Computed values

With r²SCAN, we obtain for Mo4Nb5Pd (P4/mmm) a permittivity at 633 nm (ε1) of -9.5 and a permittivity at 633 nm (ε2) of 28.
With r²SCAN, we obtain for LaPdSi2 (Cmcm) a permittivity at 633 nm (ε1) of -1.0 and a permittivity at 633 nm (ε2) of 16.
With r²SCAN, we obtain for Co2CrW (P4/mmm) a permittivity at 633 nm (ε1) of 2.2 and a permittivity at 633 nm (ε2) of 41.
With r²SCAN, we obtain for Ba3In2Pd7 (R-3m) a permittivity at 633 nm (ε1) of 1.5 and a permittivity at 633 nm (ε2) of 17.
With r²SCAN+rVV10, we obtain for Ba2RhZn (R3m) a permittivity at 633 nm (ε1) of 0.96 and a permittivity at 633 nm (ε2) of 12.
With r²SCAN, we obtain for Ca2Ge3SiZn4 (P-4m2) a permittivity at 633 nm (ε1) of 15 and a permittivity at 633 nm (ε2) of 18.
Calculations on CS5Y5 (C2/m) with r²SCAN yield a permittivity at 633 nm (ε1) of 6.3 and a permittivity at 633 nm (ε2) of 2.4.
Calculations on In3Pt12Sb (P4/mmm) with r²SCAN yield a permittivity at 633 nm (ε1) of -2.0 and a permittivity at 633 nm (ε2) of 40.
Calculations on Ba2BiCaO5 (Cmc2_1) with r²SCAN yield a permittivity at 633 nm (ε1) of 3.8 and a permittivity at 633 nm (ε2) of 0.47.
Calculations on Ge2Ir4La (P4_2/mnm) with r²SCAN yield a permittivity at 633 nm (ε1) of 10 and a permittivity at 633 nm (ε2) of 24.
Calculations on Bi4Mg2Sr3 (C2/m) with r²SCAN+rVV10 yield a permittivity at 633 nm (ε1) of 15 and a permittivity at 633 nm (ε2) of 5.1.
Calculations on Sc4Ir2In5 (P2/m) with r²SCAN yield a permittivity at 633 nm (ε1) of -3.8 and a permittivity at 633 nm (ε2) of 17.
With r²SCAN+rVV10, we obtain for Au4Bi2SbSn (I4/mmm) a permittivity at 633 nm (ε1) of -27 and a permittivity at 633 nm (ε2) of 22.
Calculations on La2Pt3GaSn4 (P-4m2) with r²SCAN yield a permittivity at 633 nm (ε1) of -0.70 and a permittivity at 633 nm (ε2) of 18.
Calculations on Ge3La (R-3m) with r²SCAN yield a permittivity at 633 nm (ε1) of -6.8 and a permittivity at 633 nm (ε2) of 19.
With r²SCAN+rVV10, we obtain for As3Ba2F2Sr4 (I4/mmm) a permittivity at 633 nm (ε1) of 8.2 and a permittivity at 633 nm (ε2) of 2.0.
Calculations on Ni6IrPt (P4/mmm) with r²SCAN yield a permittivity at 633 nm (ε1) of -14 and a permittivity at 633 nm (ε2) of 27.
Calculations on gamma-magnesium silver antimonide with r²SCAN+rVV10 yield a permittivity at 633 nm (ε1) of 17 and a permittivity at 633 nm (ε2) of 11.
Calculations on Al6AuNi5 (Cmmm) with r²SCAN yield a permittivity at 633 nm (ε1) of 4.7 and a permittivity at 633 nm (ε2) of 9.7.
Calculations on Ga2OY4 (I4/mmm) with r²SCAN yield a permittivity at 633 nm (ε1) of 0.19 and a permittivity at 633 nm (ε2) of 15.
With r²SCAN, we obtain for CaPPt3 (P4/nmm) a permittivity at 633 nm (ε1) of -0.42 and a permittivity at 633 nm (ε2) of 25.
With r²SCAN, we obtain for GeNi3Y2 (P6_3/mmc) a permittivity at 633 nm (ε1) of 0.97 and a permittivity at 633 nm (ε2) of 23.
With r²SCAN, we obtain for NbRh2Zr6 (C2/m) a permittivity at 633 nm (ε1) of -4.5 and a permittivity at 633 nm (ε2) of 25.
With r²SCAN+rVV10, we obtain for AsBi2Y3 (P-3m1) a permittivity at 633 nm (ε1) of 11 and a permittivity at 633 nm (ε2) of 13.
Calculations on AlCu (Pnma) with r²SCAN yield a permittivity at 633 nm (ε1) of -4.2 and a permittivity at 633 nm (ε2) of 28.
Calculations on IrAuSn2 (P-3m1) with r²SCAN yield a permittivity at 633 nm (ε1) of -4.1 and a permittivity at 633 nm (ε2) of 17.
Calculations on Ag5BaIn2 (Immm) with r²SCAN yield a permittivity at 633 nm (ε1) of -19 and a permittivity at 633 nm (ε2) of 13.
With r²SCAN+rVV10, we obtain for Sc4SnTe3 (I4/mmm) a permittivity at 633 nm (ε1) of 5.0 and a permittivity at 633 nm (ε2) of 11.
Calculations on IrSr2Zn (Amm2) with r²SCAN yield a permittivity at 633 nm (ε1) of -2.0 and a permittivity at 633 nm (ε2) of 14.
With r²SCAN, we obtain for CoFeGaSi (F-43m) a permittivity at 633 nm (ε1) of 1.9 and a permittivity at 633 nm (ε2) of 20.
Calculations on Ag5Ca6Rh (Cmmm) with r²SCAN yield a permittivity at 633 nm (ε1) of -9.6 and a permittivity at 633 nm (ε2) of 8.3.
With r²SCAN, we obtain for C2Ca2Rh (P-3m1) a permittivity at 633 nm (ε1) of 6.8 and a permittivity at 633 nm (ε2) of 9.8.